Relaxed structures from a DFT study of these cases:
- C on Ga's site with added H near the interface of Al2O3 on GaN(0001)
- C on Ga's site near the interface of Al2O3 on GaN(0001)

They can include metastable forms and reference structures, such as a clean host or a free molecule. Learned potentials proposed many of the starting structures, and made any amorphous part.

A periodic cell (Al52CGa74H5N75O79, charge +3, net moment 1 μB), relaxed in HSE06:
286
Lattice="11.4785 0 0 -0.4415 11.47 0 -0.3313 -0.3754 23.6772" pbc="T T T"
N 0.799 10.117 0.036
N 8.742 2.47 0.131
N 2.527 4.031 0.076
N 10.957 4.807 0.148
N 7.869 5.519 0.08
N 6.54 0.183 0.244
N 0.338 1.717 0.183
N 4.74 6.293 0.208
N 6.976 8.567 0.183
N 3.908 9.374 0.199
N 1.682 7.084 0.276
N 10.056 7.847 0.308
N 9.152 10.895 0.293
Ga 5.167 1.502 0.66
Ga 2.161 2.219 0.683
Ga 7.361 3.756 0.679
Ga 2.56 10.659 0.713
Ga 10.475 3.026 0.767
Ga 4.31 4.489 0.754
Ga 1.228 5.266 0.808
Ga 9.584 6.027 0.819
Ga 6.554 6.767 0.788
Ga 3.468 7.596 0.845
Ga 0.349 8.392 0.812
Ga 5.674 9.839 0.83
Ga 10.963 11.37 0.767
Ga 8.3 0.741 0.851
Ga 8.701 9.09 0.905
N 5.205 1.469 2.661
N 2.116 2.238 2.667
N 10.496 2.993 2.723
N 7.404 3.751 2.689
N 4.305 4.515 2.726
N 2.576 10.668 2.684
N 10.951 11.422 2.714
N 8.295 0.696 2.786
N 1.216 5.308 2.782
N 9.626 6.054 2.802
N 6.516 6.806 2.761
N 3.387 7.582 2.82
N 0.369 8.404 2.767
N 5.663 9.858 2.78
N 8.77 9.079 2.868
Ga 3.452 0.983 3.316
Ga 0.357 1.734 3.337
Ga 5.645 3.241 3.324
Ga 2.549 4.007 3.348
Ga 0.824 10.2 3.315
Ga 6.512 0.199 3.358
Ga 8.723 2.493 3.362
Ga 10.933 4.751 3.384
Ga 7.836 5.521 3.354
Ga 4.742 6.296 3.365
Ga 1.601 7.096 3.406
Ga 10.14 7.817 3.4
Ga 6.978 8.576 3.413
Ga 3.873 9.385 3.36
Ga 9.196 10.902 3.385
N 6.521 0.179 5.317
N 3.455 0.997 5.287
N 0.353 1.733 5.306
N 8.727 2.46 5.329
N 5.641 3.258 5.294
N 2.528 4.026 5.317
N 10.916 4.716 5.345
N 7.838 5.542 5.318
N 4.684 6.335 5.33
N 3.865 9.366 5.325
N 0.859 10.335 5.253
N 9.216 10.87 5.347
N 7.044 8.579 5.367
N 1.32 7.169 5.502
N 10.417 7.762 5.502
H 0.65 9.404 5.569
Ga 5.211 1.475 5.939
Ga 4.307 4.519 5.93
Ga 2.617 10.706 5.947
Ga 11.385 -0.014 5.97
Ga 8.286 0.67 5.956
Ga 2.111 2.22 5.962
Ga 10.485 2.938 5.979
Ga 7.399 3.736 5.951
Ga 1.167 5.171 6.024
Ga 9.587 5.925 5.998
Ga 6.502 6.809 5.956
Ga 3.375 7.624 5.989
Ga 8.818 9.107 6.015
Ga 5.666 9.865 5.952
C 0.181 7.689 6.173
N 0.263 8.007 7.506
N -0.084 -0.114 7.926
N 8.294 0.648 7.915
N 5.179 1.437 7.891
N 2.093 2.177 7.925
N 10.505 2.923 7.942
N 7.401 3.72 7.902
N 4.302 4.5 7.869
N 9.573 5.963 7.919
N 6.522 6.803 7.895
N 3.409 7.566 7.905
N 8.768 9.076 7.934
N 5.63 9.868 7.898
N 2.541 10.613 7.892
N 1.201 5.197 7.962
Ga 8.722 2.435 8.54
Ga 5.622 3.223 8.504
Ga 4.759 6.279 8.495
Ga 1.684 6.987 8.515
Ga 10.014 7.731 8.532
Ga 6.962 8.6 8.516
Ga 3.872 9.354 8.541
Ga 6.511 0.188 8.551
Ga 3.436 0.937 8.58
Ga 0.347 1.673 8.632
Ga 2.578 3.945 8.553
Ga 10.883 4.71 8.599
Ga 7.805 5.503 8.565
Ga 0.827 10.206 8.596
Ga 9.185 10.871 8.586
N 5.614 3.244 10.426
N 4.769 6.303 10.412
N 6.983 8.656 10.439
N 6.487 0.236 10.51
N 3.391 0.909 10.526
N 8.733 2.451 10.489
N 2.592 3.963 10.5
N 7.803 5.531 10.516
N 1.676 7.025 10.481
N 10.081 7.738 10.472
N 3.852 9.366 10.467
N 0.792 9.984 10.51
N 9.215 10.872 10.536
N 0.341 1.616 10.618
N 10.868 4.73 10.552
Ga 7.37 3.721 11.03
Ga 1.217 5.208 10.99
Ga 10.477 2.917 11.144
Ga 4.364 4.543 11.087
Ga 6.498 6.863 11.074
Ga 3.478 7.577 11.063
Ga 8.77 9.081 11.071
Ga 5.629 9.908 11.071
Ga 8.277 0.662 11.158
Ga 5.141 1.509 11.162
Ga 2.12 2.203 11.201
Ga 0.33 8.207 11.227
Ga 2.543 10.595 11.195
Ga 9.528 6.007 11.27
Ga -0.511 11.255 11.294
O 1.109 5.047 12.817
O 6.58 7.392 12.826
O 4.808 1.899 12.935
O 7.291 3.392 12.853
O 4.734 4.748 12.94
O 3.873 7.514 12.86
O 9.088 8.925 12.887
O 5.322 10.014 12.878
O 1.841 2.461 13.025
O 10.395 3.044 13.068
O 9.036 6.114 13.129
O 0.232 7.832 13.116
O -0.242 10.683 13.07
O 2.537 10.804 13.067
H 8.505 0.705 13.558
Al 8.138 7.661 13.661
Al 8.719 3.031 13.836
Al 5.588 3.273 13.754
Al 0.528 3.615 13.785
Al 5.291 8.398 13.805
Al 4.035 6.091 13.899
Al 0.854 6.381 13.939
Al 4.13 10.899 13.947
Al 10.577 9.154 14.058
Al 1.139 11.08 14.31
O 8.68 1.213 14.405
Al 2.841 2.357 14.51
O 2.445 6.183 14.75
O -0.266 5.234 14.827
O 6.967 8.639 14.835
Al 9.359 5.754 14.934
O 5.492 0.468 15.026
O 4.173 3.476 15.029
O 5.089 6.881 15.037
O 4.245 9.424 14.967
O 9.643 7.634 15.082
O 0.454 0.742 15.18
O 3.043 0.696 15.19
O 6.77 2.915 15.196
O 8.992 4.025 15.193
O 0.682 9.562 15.212
O 9.425 10.245 15.159
Al 10.22 0.461 15.329
O 1.373 3.124 15.326
Al 6.931 1.164 15.635
O 7.527 5.948 15.649
Al 7.957 9.656 15.922
Al 6.498 7.335 16.113
Al 7.469 4.233 16.299
Al 4.436 0.828 16.534
Al 2.435 6.499 16.496
O 7.306 11.182 16.49
O 10.216 1.598 16.639
Al 0.614 2.002 16.606
Al -0.142 5.111 16.644
Al 4.07 9.157 16.66
Al 4.307 3.927 16.752
O 0.741 6.583 16.839
O 2.603 8.214 16.829
O 9.733 5.842 16.937
Al 0.953 9.018 16.883
Al 9.6 7.623 17.037
O 7.957 8.302 17.062
O 6.107 1.419 17.229
O 5.91 4.487 17.342
O 5.332 8.058 17.344
O 3.778 2.349 17.352
O 3.203 5.201 17.403
O 10.73 8.925 17.43
O 0.035 3.589 17.491
O 3.963 10.741 17.467
O 8.502 3.845 17.775
O 1.402 1.33 18.046
Al 9.551 2.475 17.998
Al 7.149 0.365 18.078
O 1.528 9.823 18.46
O 8.515 1.18 18.714
Al 9.066 5.371 18.708
O 9.683 7.212 18.988
Al 3.407 2.357 19.09
Al 5.068 7.685 19.064
Al 10.262 9.321 19.122
Al 1.512 -0.028 19.161
Al 5.91 4.659 19.173
O 5.904 10.788 19.233
O -0.649 11.023 19.33
Al 0.322 3.471 19.369
O 2.161 3.665 19.382
O 10.718 4.969 19.429
Al 2.923 5.336 19.381
O 4.651 6.009 19.391
O 1.658 6.645 19.445
O 3.737 8.809 19.432
O 8.665 10.126 19.366
Al 4.08 10.646 19.361
O 10.561 2.206 19.454
O 3.377 0.606 19.584
Al 9.857 0.518 19.691
O 4.875 3.291 19.7
O 7.536 5.215 19.713
Al 1.928 8.449 19.654
Al -0.209 6.671 19.823
Al 7.101 9.69 19.884
O 6.484 8.101 19.955
O 0.092 8.5 20.086
O 1.578 -0.277 21.123
O 0.528 3.634 21.309
O 3.053 5.159 21.307
O 3.968 10.627 21.318
O 9.315 0.645 21.419
O 6.739 2.102 21.376
O 3.413 2.303 21.51
O 2.026 8.652 21.476
Al 5.266 2.975 21.59
O 8.963 3.873 21.605
O 5.809 4.803 21.582
O 10.767 6.32 21.561
Al 3.155 0.464 21.653
Al 7.603 5.147 21.66
O 8.017 6.932 21.748
O 7.23 9.766 21.652
Al 2.233 3.663 21.846
O 4.829 7.652 21.769
O 10.022 9.272 21.759
Al 0.47 9.609 21.753
Al 8.35 2.149 21.92
Al 10.608 4.529 21.932
Al 6.628 8.077 21.905
Al 4.475 5.913 22.017
Al 3.654 9.009 22.007
Al 8.756 10.485 22.143
Al 9.626 7.537 22.152
H -0.014 1.333 22.841
H 6.25 -0.231 22.902
H 1.362 6.733 22.934
N 3.098 0.543 23.637
N 5.261 2.89 23.667

A periodic cell (Al52CGa74H5N75O79, charge +3, net moment 1 μB), relaxed in HSE06:
286
Lattice="11.4785 0 0 -0.4415 11.47 0 -0.3313 -0.3754 23.6772" pbc="T T T"
N 2.549 4.008 0.036
N 0.8 10.106 0.037
N 0.353 1.681 0.136
N 8.706 2.448 0.09
N 7.819 5.513 0.052
N 6.529 0.173 0.243
N 10.943 4.806 0.234
N 4.726 6.285 0.202
N 1.692 7.112 0.222
N 6.969 8.563 0.187
N 3.906 9.37 0.199
N 10.04 7.873 0.28
N 9.147 10.898 0.291
Ga 5.159 1.494 0.66
Ga 2.167 2.209 0.667
Ga 10.451 2.924 0.656
Ga 7.343 3.744 0.663
Ga 4.321 4.473 0.74
Ga 1.323 5.292 0.686
Ga 9.489 6.097 0.727
Ga 2.558 10.648 0.715
Ga 8.282 0.727 0.846
Ga 6.524 6.77 0.786
Ga 3.474 7.6 0.843
Ga 0.34 8.386 0.793
Ga 5.667 9.834 0.831
Ga 10.963 11.347 0.764
Ga 8.686 9.103 0.904
Ga 10.939 4.777 2.615
N 5.195 1.458 2.666
N 2.106 2.232 2.659
N 10.49 2.951 2.653
N 7.405 3.744 2.681
N 4.3 4.506 2.72
N 1.26 5.321 2.7
N 9.592 6.078 2.744
N 0.359 8.381 2.747
N 2.566 10.653 2.689
N 10.947 11.41 2.714
N 8.291 0.696 2.783
N 6.511 6.797 2.76
N 3.383 7.575 2.817
N 5.659 9.852 2.782
N 8.766 9.074 2.866
Ga 3.441 0.968 3.32
Ga 0.36 1.72 3.341
Ga 5.64 3.231 3.323
Ga 2.546 3.994 3.341
Ga 0.813 10.165 3.311
Ga 6.506 0.193 3.363
Ga 8.718 2.491 3.363
Ga 7.824 5.508 3.355
Ga 4.735 6.286 3.367
Ga 1.6 7.098 3.413
Ga 10.137 7.821 3.413
Ga 6.972 8.569 3.416
Ga 3.872 9.378 3.367
Ga 9.189 10.898 3.389
H 10.908 4.613 4.583
N 0.867 10.383 5.233
N 6.513 0.174 5.317
N 3.434 0.979 5.291
N 0.34 1.715 5.31
N 8.732 2.458 5.327
N 5.641 3.249 5.292
N 2.516 4.025 5.311
N 7.845 5.541 5.314
N 4.681 6.324 5.33
N 3.869 9.356 5.326
N 9.201 10.867 5.347
N 7.04 8.571 5.366
N 1.325 7.17 5.487
N 10.413 7.765 5.488
N 10.912 4.698 5.584
Ga 5.202 1.465 5.948
Ga 4.308 4.509 5.937
Ga 11.364 -0.05 6.001
Ga 8.272 0.665 5.967
Ga 2.1 2.212 5.979
Ga 7.4 3.732 5.964
Ga 6.496 6.804 5.965
Ga 3.377 7.621 5.997
Ga 8.808 9.108 6.022
Ga 5.666 9.859 5.963
Ga 2.617 10.671 5.975
Ga 10.465 2.864 6.07
Ga 1.224 5.201 6.085
Ga 9.551 5.978 6.055
C 0.191 7.725 6.159
N 0.266 8.018 7.487
N -0.086 -0.118 7.939
N 8.29 0.647 7.913
N 5.174 1.436 7.889
N 2.086 2.178 7.935
N 7.406 3.718 7.906
N 4.3 4.494 7.872
N 6.523 6.796 7.898
N 3.406 7.564 7.907
N 8.766 9.075 7.934
N 5.629 9.862 7.9
N 2.541 10.609 7.906
N 10.5 2.906 7.994
N 1.207 5.205 8
N 9.569 5.972 7.956
Ga 5.627 3.218 8.519
Ga 4.757 6.276 8.507
Ga 1.685 7.001 8.543
Ga 6.961 8.596 8.532
Ga 6.506 0.185 8.566
Ga 3.436 0.937 8.596
Ga 8.709 2.423 8.585
Ga 2.583 3.939 8.585
Ga 10.88 4.706 8.636
Ga 7.796 5.497 8.599
Ga 10.016 7.746 8.556
Ga 3.874 9.349 8.56
Ga 0.828 10.212 8.622
Ga 9.177 10.869 8.608
Ga 0.349 1.662 8.676
N 5.624 3.24 10.434
N 4.768 6.304 10.416
N 6.984 8.653 10.448
N 6.481 0.234 10.499
N 3.39 0.908 10.534
N 8.73 2.435 10.504
N 2.596 3.959 10.521
N 7.798 5.521 10.539
N 1.674 7.024 10.499
N 10.083 7.743 10.487
N 3.849 9.361 10.476
N 0.792 9.983 10.524
N 9.213 10.872 10.531
N 0.343 1.612 10.643
N 10.865 4.724 10.577
Ga 1.216 5.203 11.016
Ga 7.38 3.703 11.079
Ga 4.376 4.539 11.098
Ga 6.496 6.86 11.096
Ga 3.479 7.575 11.084
Ga 8.77 9.092 11.092
Ga 5.629 9.913 11.083
Ga 8.265 0.652 11.202
Ga 5.145 1.505 11.177
Ga 2.124 2.196 11.232
Ga 10.464 2.905 11.185
Ga 2.544 10.593 11.217
Ga 9.525 6.009 11.287
Ga 0.329 8.21 11.257
Ga -0.522 11.251 11.316
H 8.303 0.57 12.735
O 1.103 5.035 12.838
O 6.577 7.404 12.839
O 4.782 1.921 12.939
O 7.311 3.345 12.883
O 4.779 4.768 12.927
O 3.875 7.505 12.875
O 9.093 8.936 12.903
O 5.302 10.014 12.879
O 1.834 2.453 13.047
O 10.395 3.004 13.098
O 9.034 6.138 13.128
O 0.236 7.831 13.132
O -0.23 10.681 13.081
O 2.537 10.815 13.076
Al 8.136 7.676 13.675
Al 5.599 3.282 13.764
Al 0.515 3.595 13.808
Al 5.284 8.41 13.818
Al 8.716 2.907 13.916
Al 4.051 6.077 13.913
Al 0.858 6.379 13.953
Al 4.137 10.933 13.961
Al 10.571 9.186 14.086
Al 1.13 11.097 14.33
Al 2.845 2.369 14.525
O 8.672 1.33 14.758
O -0.27 5.234 14.837
O 2.454 6.181 14.755
O 6.971 8.641 14.847
Al 9.351 5.746 14.915
O 5.557 0.482 15.015
O 4.128 3.555 14.999
O 4.245 9.445 14.976
O 5.086 6.886 15.058
O 9.646 7.63 15.095
O 0.444 0.746 15.222
O 3.083 0.698 15.182
O 6.678 2.98 15.225
O 8.976 4.041 15.188
O 0.696 9.563 15.223
O 9.447 10.257 15.205
Al 10.162 0.512 15.394
O 1.37 3.12 15.353
Al 7.043 1.177 15.599
O 7.54 5.968 15.66
Al 7.967 9.657 15.934
Al 6.506 7.343 16.125
Al 7.461 4.243 16.284
Al 4.527 0.84 16.505
Al 2.458 6.503 16.496
Al -0.126 5.13 16.645
O 7.274 11.108 16.564
Al 0.639 2.009 16.657
Al 4.33 3.945 16.726
Al 4.086 9.177 16.665
O 10.34 1.525 16.829
O 0.754 6.618 16.813
O 2.632 8.213 16.854
Al 0.961 8.982 16.877
O 9.752 5.844 16.978
Al 9.599 7.621 17.022
O 7.964 8.294 17.08
O 6.158 1.448 17.211
O 3.804 2.351 17.279
O 5.906 4.53 17.349
O 3.192 5.189 17.422
O 5.34 8.073 17.356
O 10.743 8.9 17.443
O 0.089 3.636 17.53
O 3.992 10.762 17.476
O 8.499 3.845 17.778
Al 9.513 2.461 18.038
Al 7.138 0.36 18.08
O 1.522 1.427 18.156
O 1.533 9.821 18.462
Al 9.056 5.373 18.711
O 8.489 1.176 18.762
Al 3.253 2.304 18.955
O 9.68 7.214 19.033
Al 5.07 7.692 19.064
Al 10.277 9.327 19.114
Al 1.537 -0.039 19.19
Al 5.871 4.649 19.166
O 5.911 10.794 19.264
O -0.63 11.041 19.299
Al 0.291 3.486 19.392
Al 2.924 5.329 19.378
O 4.639 6.026 19.409
O 1.643 6.643 19.446
O 8.691 10.128 19.409
Al 4.098 10.652 19.366
O 10.54 2.222 19.495
O 2.126 3.673 19.455
O 10.681 4.963 19.508
O 3.743 8.817 19.456
O 3.39 0.593 19.61
Al 9.862 0.511 19.686
O 4.78 3.299 19.658
O 7.513 5.199 19.716
Al 1.935 8.446 19.651
Al -0.216 6.676 19.841
Al 7.112 9.689 19.882
O 6.485 8.102 19.964
O 0.096 8.512 20.103
O 1.579 -0.282 21.136
O 6.714 2.119 21.327
O 3.032 5.175 21.314
O 3.981 10.626 21.342
O 9.314 0.648 21.421
O 0.501 3.625 21.363
Al 5.219 2.961 21.516
O 2.03 8.642 21.481
O 3.418 2.285 21.554
O 8.948 3.878 21.637
O 5.779 4.784 21.562
Al 7.57 5.139 21.623
O 10.777 6.334 21.6
Al 3.169 0.459 21.65
O 8.01 6.922 21.749
Al 0.474 9.6 21.749
O 7.232 9.76 21.659
Al 2.238 3.645 21.782
O 4.831 7.648 21.782
O 10.028 9.289 21.766
Al 8.321 2.14 21.873
Al 10.588 4.545 21.922
Al 6.623 8.075 21.9
Al 4.464 5.91 22.003
Al 3.659 9.006 22.001
Al 9.613 7.56 22.118
Al 8.753 10.49 22.135
H 0.032 1.264 22.794
H 6.232 -0.244 22.901
H 1.396 6.811 22.883
N 3.095 0.528 23.647
N 5.261 2.872 23.667

A periodic cell (Al52CGa74H5N75O79, charge +3, net moment 1 μB), relaxed in HSE06:
286
Lattice="11.4785 0 0 -0.4415 11.47 0 -0.3313 -0.3754 23.6772" pbc="T T T"
N 5.59 3.259 0.002
N 0.8 10.111 0.041
N 8.736 2.468 0.13
N 2.521 4.03 0.088
N 7.861 5.515 0.088
N 6.537 0.179 0.245
N 0.335 1.713 0.188
N 10.95 4.807 0.152
N 4.739 6.287 0.207
N 6.974 8.562 0.189
N 3.906 9.368 0.201
N 1.679 7.078 0.277
N 10.047 7.842 0.315
N 9.151 10.892 0.298
Ga 5.163 1.499 0.657
Ga 2.16 2.215 0.679
Ga 7.352 3.751 0.672
Ga 4.308 4.482 0.749
Ga 2.558 10.65 0.712
Ga 8.298 0.739 0.845
Ga 10.47 3.025 0.762
Ga 1.221 5.261 0.807
Ga 9.575 6.022 0.816
Ga 6.55 6.762 0.786
Ga 3.467 7.589 0.837
Ga 0.343 8.385 0.8
Ga 5.672 9.835 0.825
Ga 10.963 11.364 0.764
Ga 8.696 9.09 0.902
N 5.198 1.459 2.666
N 2.112 2.23 2.67
N 10.497 2.989 2.728
N 7.402 3.749 2.7
N 4.301 4.51 2.728
N 2.568 10.654 2.688
N 10.95 11.409 2.717
N 8.293 0.695 2.785
N 1.214 5.305 2.791
N 9.622 6.051 2.815
N 6.513 6.801 2.771
N 3.386 7.578 2.818
N 0.362 8.387 2.76
N 5.662 9.854 2.779
N 8.766 9.078 2.871
Ga 3.443 0.969 3.311
Ga 0.357 1.721 3.333
Ga 5.638 3.233 3.313
Ga 2.546 3.999 3.342
Ga 0.815 10.168 3.31
Ga 6.511 0.195 3.352
Ga 8.724 2.489 3.356
Ga 10.932 4.748 3.384
Ga 7.833 5.517 3.353
Ga 4.735 6.29 3.358
Ga 1.603 7.095 3.397
Ga 10.134 7.818 3.394
Ga 6.975 8.575 3.407
Ga 3.875 9.38 3.354
Ga 9.193 10.901 3.379
N 0.869 10.388 5.233
N 6.522 0.176 5.313
N 3.44 0.978 5.285
N 0.35 1.717 5.307
N 8.73 2.464 5.33
N 5.635 3.248 5.29
N 2.525 4.022 5.315
N 7.842 5.547 5.342
N 4.675 6.33 5.329
N 3.877 9.361 5.321
N 9.203 10.872 5.343
N 10.919 4.728 5.361
N 7.046 8.575 5.367
N 1.33 7.213 5.503
N 10.432 7.785 5.524
Ga 5.203 1.458 5.928
Ga 7.394 3.727 5.927
Ga 4.305 4.511 5.923
Ga 6.486 6.813 5.934
Ga 11.364 -0.036 5.987
Ga 8.282 0.673 5.955
Ga 2.106 2.211 5.963
Ga 10.489 2.935 5.979
Ga 1.181 5.189 6.013
Ga 9.591 5.945 5.982
Ga 3.366 7.631 5.978
Ga 8.815 9.113 6.009
Ga 5.671 9.864 5.952
Ga 2.623 10.674 5.96
C 0.215 7.769 6.162
N 0.321 8.119 7.506
N -0.081 -0.122 7.927
N 8.296 0.659 7.907
N 5.166 1.405 7.877
N 2.096 2.178 7.925
N 10.521 2.921 7.939
N 7.381 3.683 7.884
N 4.321 4.495 7.868
N 1.263 5.215 7.949
N 9.789 6.028 7.931
N 6.473 6.822 7.881
N 3.396 7.587 7.895
N 8.769 9.08 7.928
N 5.642 9.861 7.895
N 2.548 10.608 7.893
Ga 5.584 3.158 8.508
Ga 4.685 6.299 8.495
Ga 1.688 7.01 8.531
Ga 10.107 7.857 8.542
Ga 6.972 8.61 8.536
Ga 6.517 0.182 8.559
Ga 3.424 0.92 8.587
Ga 0.358 1.65 8.644
Ga 8.742 2.43 8.561
Ga 2.602 3.934 8.562
Ga 11.018 4.653 8.615
Ga 3.882 9.363 8.551
Ga 0.827 10.158 8.563
Ga 9.183 10.884 8.594
Ga 7.373 5.384 8.654
H 9.165 5.85 8.713
N 5.632 3.24 10.421
N 4.774 6.303 10.405
N 6.988 8.656 10.449
N 6.49 0.237 10.494
N 3.396 0.907 10.525
N 8.748 2.439 10.48
N 2.604 3.96 10.504
N 7.79 5.518 10.506
N 1.681 7.023 10.489
N 10.091 7.748 10.47
N 3.857 9.363 10.467
N 0.796 9.973 10.491
N 9.218 10.871 10.517
N 0.349 1.612 10.619
N 10.881 4.722 10.551
Ga 1.234 5.206 11.017
Ga 7.392 3.672 11.082
Ga 4.379 4.536 11.096
Ga 6.486 6.882 11.11
Ga 3.482 7.582 11.082
Ga 8.775 9.096 11.089
Ga 5.628 9.921 11.088
Ga 8.279 0.653 11.187
Ga 5.147 1.498 11.175
Ga 2.127 2.194 11.22
Ga 10.48 2.902 11.176
Ga 2.541 10.591 11.201
Ga 9.547 6.014 11.278
Ga 0.341 8.216 11.256
Ga -0.51 11.245 11.288
H 8.323 0.596 12.72
O 1.108 5.035 12.831
O 6.586 7.401 12.844
O 4.789 1.928 12.928
O 7.319 3.346 12.877
O 4.788 4.772 12.918
O 3.886 7.506 12.866
O 9.097 8.929 12.892
O 5.3 10.019 12.881
O 1.841 2.457 13.034
O 10.4 3.005 13.081
O 9.039 6.127 13.098
O 0.24 7.823 13.123
O -0.224 10.67 13.053
O 2.537 10.81 13.059
Al 8.148 7.672 13.684
Al 5.601 3.283 13.768
Al 0.518 3.595 13.806
Al 5.287 8.418 13.829
Al 8.723 2.899 13.912
Al 4.055 6.079 13.912
Al 0.86 6.375 13.956
Al 4.125 10.939 13.971
Al 10.573 9.184 14.079
Al 1.13 11.097 14.309
Al 2.849 2.367 14.52
O 8.677 1.322 14.744
O 2.459 6.186 14.746
O -0.266 5.219 14.823
O 6.972 8.644 14.843
Al 9.355 5.739 14.916
O 5.564 0.485 15.012
O 4.134 3.557 14.99
O 4.243 9.448 14.979
O 5.091 6.892 15.05
O 9.644 7.623 15.073
O 0.443 0.746 15.193
O 3.096 0.689 15.158
O 6.687 2.976 15.216
O 8.982 4.033 15.178
O 0.695 9.567 15.207
O 9.448 10.249 15.189
O 1.377 3.113 15.345
Al 10.164 0.503 15.386
Al 7.053 1.171 15.6
O 7.537 5.962 15.631
Al 7.973 9.652 15.934
Al 6.511 7.34 16.124
Al 7.468 4.239 16.282
Al 4.542 0.842 16.511
Al 2.454 6.506 16.494
Al 0.641 1.996 16.65
Al -0.131 5.112 16.64
O 7.289 11.107 16.565
Al 4.337 3.953 16.721
Al 4.085 9.177 16.673
O 10.344 1.501 16.823
O 0.75 6.594 16.802
O 2.62 8.221 16.842
O 9.745 5.835 16.945
Al 0.965 9.015 16.873
Al 9.609 7.612 17.035
O 7.969 8.281 17.067
O 6.175 1.445 17.209
O 3.82 2.354 17.273
O 5.917 4.53 17.345
O 3.212 5.204 17.404
O 5.34 8.068 17.353
O 10.745 8.911 17.428
O 0.065 3.609 17.512
O 3.996 10.767 17.476
O 8.51 3.839 17.768
Al 9.544 2.464 18.033
Al 7.158 0.365 18.086
O 1.531 1.411 18.13
O 1.537 9.833 18.456
Al 9.06 5.365 18.705
O 8.507 1.186 18.763
Al 3.277 2.318 18.957
O 9.687 7.208 18.993
Al 5.073 7.691 19.067
Al 10.284 9.341 19.105
Al 1.542 -0.03 19.191
Al 5.884 4.647 19.169
O 5.918 10.801 19.264
O -0.627 11.049 19.299
Al 0.312 3.491 19.389
O 2.141 3.685 19.391
Al 2.927 5.332 19.381
O 4.645 6.021 19.409
O 1.653 6.649 19.438
O 3.745 8.822 19.444
O 8.694 10.128 19.405
Al 4.104 10.659 19.374
O 10.563 2.221 19.494
O 10.699 4.969 19.468
O 3.397 0.606 19.613
Al 1.935 8.452 19.648
Al 9.871 0.523 19.699
O 4.804 3.29 19.666
O 7.523 5.202 19.711
Al -0.214 6.679 19.83
Al 7.117 9.693 19.889
O 6.489 8.106 19.961
O 0.095 8.515 20.087
O 1.583 -0.283 21.132
O 0.527 3.639 21.331
O 3.042 5.166 21.318
O 3.977 10.628 21.341
O 9.323 0.646 21.433
O 6.725 2.111 21.37
Al 5.231 2.964 21.537
O 2.03 8.645 21.477
O 3.41 2.303 21.568
O 8.954 3.873 21.613
O 5.797 4.788 21.574
Al 7.591 5.137 21.64
O 10.775 6.332 21.576
Al 3.165 0.469 21.655
O 7.237 9.76 21.662
Al 2.234 3.662 21.85
O 8.014 6.921 21.752
O 4.833 7.649 21.777
O 10.032 9.268 21.78
Al 0.474 9.599 21.753
Al 8.339 2.147 21.91
Al 10.601 4.536 21.923
Al 6.629 8.073 21.902
Al 4.473 5.91 22.009
Al 3.657 9.006 22.003
Al 8.763 10.482 22.142
Al 9.619 7.536 22.154
H -0.021 1.33 22.845
H 6.242 -0.235 22.903
H 1.359 6.72 22.935
N 3.094 0.534 23.65
